Calculated properties

We ran r2SCAN shifted to the HSE06 gap on Ag2NpO2(PO4)2 in C2/m and found that its refractive index for 589 nm light polarised at an angle of 11° to the a-axis is 1.89, its nb(589 nm) is 2.14 and its refractive index (589 nm, 22° from c) is 2.20. When Tl2IrBr2F4 in C2/m is calculated with r2SCAN+rVV10 shifted to the HSE06 gap, the refractive index (589 nm, 26° from c) is 1.99, the nb(589 nm) is 2.04 and the refractive index for 589 nm light polarised at an angle of 24° to the a-axis is 2.30. We ran r2SCAN+rVV10 shifted to the HSE06 gap on FrYSe2 in R-3m and found that its refractive index perpendicular to the c axis at 589 nm is 2.48 and its refractive index at 589 nm for light polarized along c is 2.43. We ran r2SCAN+U shifted to the HSE06 gap on perovskite InCrO3 and found that its refractive index at 589 nm for light polarized along a is 2.25, its nb(589 nm) is 2.23 and its refractive index at 589 nm for light polarized along c is 2.24. We ran r2SCAN+U shifted to the HSE06 gap on FeScO3 in Pnma and found that its refractive index at 589 nm for light polarized along a is 2.39, its nb(589 nm) is 2.28 and its refractive index at 589 nm for light polarized along c is 2.34. We ran r2SCAN+U shifted to the HSE06 gap on LaPrCr2O8 in I-4m2 and found that its refractive index perpendicular to the c axis at 589 nm is 2.05 and its refractive index at 589 nm for light polarized along c is 2.18. We ran r2SCAN+rVV10 shifted to the HSE06 gap on TlTaO3 in P-31c and found that its refractive index perpendicular to the c axis at 589 nm is 2.29 and its refractive index at 589 nm for light polarized along c is 2.24. When Rh2S3 (dirhodium trisulfide) in R-3c is calculated with r2SCAN shifted to the HSE06 gap, the refractive index perpendicular to the c axis at 589 nm is 5.09 and the refractive index at 589 nm for light polarized along c is 5.67. When Cu3PdBr8 in C2/m is calculated with r2SCAN+rVV10 shifted to the HSE06 gap, the refractive index at 589 nm nearly parallel to a* is 2.02, the refractive index (589 nm, 3° from c) is 3.04 and the nb(589 nm) is 3.60. We ran r2SCAN shifted to the HSE06 gap on YHPo in P-6m2 and found that its refractive index perpendicular to the c axis at 589 nm is 3.64 and its refractive index at 589 nm for light polarized along c is 3.88. When Sr2GdBiO6 in P21/c is calculated with r2SCAN shifted to the HSE06 gap, the RI (λ = 589 nm, ⊥ ab plane) is 2.05, the nb(589 nm) is 2.06 and the refractive index at 589 nm for light polarized along a is 2.06. We ran r2SCAN+rVV10 shifted to the HSE06 gap on ZrGeTe3 in Pnma and found that its refractive index at 589 nm for light polarized along a is 4.39, its nb(589 nm) is 3.23 and its refractive index at 589 nm for light polarized along c is 4.29. When HgBr2 (mercury dibromide) in Cmc21 is calculated with r2SCAN+rVV10 shifted to the HSE06 gap, the refractive index at 589 nm for light polarized along a is 2.01, the nb(589 nm) is 2.27 and the refractive index at 589 nm for light polarized along c is 2.22. In the lab, HgBr2 (Cmc21) shows a refractive index of 1.879 (at 589 nm, least principal value) and a refractive index of 1.922 (at 589 nm, middle principal value). When RbNiThS3 in Cmcm is calculated with r2SCAN+rVV10 shifted to the HSE06 gap, the refractive index at 589 nm for light polarized along a is 2.51, the nb(589 nm) is 2.21 and the refractive index at 589 nm for light polarized along c is 2.52. When MgBeTe2 in P-4m2 is calculated with r2SCAN shifted to the HSE06 gap+SOC, the refractive index perpendicular to the c axis at 589 nm is 2.59 and the refractive index at 589 nm for light polarized along c is 2.61. When Cs3Rb3Zn2O5 in Cm is calculated with r2SCAN shifted to the HSE06 gap, the refractive index (589 nm, 40° from c) is 1.80, the nb(589 nm) is 1.87 and the refractive index for 589 nm light polarised at an angle of 45° to the a-axis is 1.89.